First-principles data

With r²SCAN on r²SCAN+rVV10 geometries, we obtain for intact adsorbed Al2Cl6 on pristine Cu(111) (surface coverage 1.14 nm⁻²) (remark: partly dissociated, with a bond stretched by over 18%; at best metastable, as a reacted form is lower) a work function with the adsorbate present of 5.47 eV. Calculations on intact adsorbed Ru(EtCp)2 on pristine W(110) (surface coverage 0.88 nm⁻²) with r²SCAN on r²SCAN+rVV10 geometries (remark: partly dissociated, with a bond stretched by over 18%) yield a work function with the adsorbate present of 3.64 eV. With r²SCAN on r²SCAN+rVV10 geometries, we obtain for intact adsorbed CH2 on clean C54-TiSi<sub>2</sub>(001) slab (surface coverage 0.64 nm⁻²) (remark: the thin slab distorts; the surface is metastable, as it has a lower form) a work function with the adsorbate present of 3.61 eV. Calculations on reacted Pt(MeCp)Me3 (split into C8H13Pt (on Ta) and CH3 (on Ta)) on bare Ta(110) (coverage 0.81 per nm²) with r²SCAN on r²SCAN+rVV10 geometries (remark: other products may be lower) yield a work function with the adsorbate present of 3.91 eV. With r²SCAN on r²SCAN+rVV10 geometries, we obtain for the adsorbed product of the step Mo(CO)6 → Mo(CO)5* + CO* on pristine Co(0001) (surface coverage 1.19 nm⁻²) (remark: the product may have lower forms) a work function with the adsorbate present of 5.50 eV. With r²SCAN on r²SCAN+rVV10 geometries, we obtain for reacted W(NtBu)2(NMe2)2 (split into C10H24N3W (on Mo) and C2H6N (on Mo)) on pristine Mo(110) (surface coverage 0.65 nm⁻²) (remark: other products may be lower) a work function with the adsorbate present of 3.05 eV. With r²SCAN on r²SCAN+rVV10 geometries, we obtain for the adsorbed product of the step C5H5* → C5H4* + H* (earlier: Cp is adsorbed alone) on pristine Rh(111) (surface coverage 1.01 nm⁻²) (remark: the product may have lower forms) a work function with the adsorbate present of 4.47 eV.